{"compound": "Co2ZnZr", "space_group": "Fm-3m", "method": "PET-OMat-S (machine-learned potential)", "atomic volume [Å^3/atom]": 14}
{"compound": "Al2INaS3", "space_group": "Cm", "method": "DFT-HSE06", "atomic volume [Å^3/atom]": 27}
{"compound": "CoFe4Sn2", "space_group": "R-3m", "method": "BEEF-vdW", "remark": "doubtful: it includes the strain energy of another functional's geometry", "heat of formation [eV per atom]": 0.1}
{"compound": "InLaSe3", "space_group": "R3m", "method": "rev-vdW-DF2", "wavenumber of the lowest-lying optical phonon at the Brillouin zone centre (negative if imaginary) [cm^-1]": 26.02}
{"compound": "zinc thiogallate (ZnGa2S4)", "space_group": "P-3m1", "method": "HSE06+D3", "calculated minimum direct energy gap [eV]": 1.631, "directionally averaged hole effective mass (harmonic mean) [m0]": 0.545}
{"compound": "GdPd2Si2", "space_group": "I4/mmm", "system": "-4.5% axial strain along [001] at fixed cross-section", "method": "HSE03", "magnetic moment [μB/atom]": 1.4}
{"compound": "V4ZnC2As", "space_group": "P-6m2", "system": "+1.5% uniaxial strain along [11-20], other dimensions held", "method": "DFT-r2SCAN", "calculated band gap [eV]": 0.0}
{"compound": "As4S3Se2", "space_group": "C2/c", "system": "-1.2% [100] uniaxial strain", "method": "MGGAC", "remark": "doubtful", "optical constant k at λ = 589 nm": 0.327}
{"compound": "GePt2Sn", "space_group": "Fdd2", "method": "DFT-HSE06", "remark": "doubtful: it includes the strain energy of another functional's geometry", "relative energy E_rel (reference: Pmmn ordering) [meV atom⁻¹]": 9.923}
{"compound": "NiAs-type aluminum arsenide", "space_group": "P63/mmc", "system": "+1% (0001) biaxial strain", "method": "CHGNet 0.3.0 (machine-learned potential)", "E(ε) − E(0) [meV atom⁻¹]": 0.733, "average in-plane stress (tensile positive) [GPa]": 0.570}
{"compound": "barium zirconate (BaZrO3)", "space_group": "I4/mcm", "system": "shear strain of +6.75% between the [100] and [001] directions", "method": "DFT-PBEsol", "average nearest-neighbor distance [Å]": 2.238, "minimum distance from Ba to its nearest neighbors [Å]": 2.804, "maximum distance from Ba to its first-shell neighbors [Å]": 3.244}
{"compound": "CrPt2Cd", "space_group": "P4/mmm", "method": "DFT (LDA)", "heat of formation [eV per atom]": -0.3}
{"compound": "AuGa2PSe2", "space_group": "I-4m2", "method": "HSEsol", "threshold energy for strong absorption (10 per micrometer) [eV]": 1.766, "optical reflectivity at a wavelength of 589 nm [%]": 28.60, "n at 589 nm": 3.147, "optical constant k at λ = 589 nm": 0.657, "n at 193 nm": 2.358, "optical constant k at λ = 193 nm": 1.989}
{"compound": "BaPRu2Si", "space_group": "I4mm", "system": "-1% [001] uniaxial strain", "method": "OFR2", "calculated band gap [eV]": 0.0}
{"compound": "Ge3In8", "space_group": "C2/m", "method": "PET-OMAD-S (machine-learned potential)", "remark": "doubtful: it relaxed to a cell whose proportions differ from the given one's by over 8%", "compression modulus [GPa]": 43}
{"compound": "WRu5Si4", "space_group": "P4/mmm", "method": "DFT-HSE06", "compression modulus [GPa]": 306}